Calculated properties

ThZr5Ge2O16 (P-42m) by DFT (r2SCAN) → net magnetic moment μ 0.00 μB per atom